PBEsol run on Gd2SeP (space group R-3m), +1% biaxial strain in the (0001) plane finished: theoretical energy band gap = 0.00 eV